Q: What does vdW-DF3-opt2 give for B substituting for Li in ferroelectric LiTaO3 [R3c] (1 in 8)?
A: The ΔE_sub is 4.00 eV.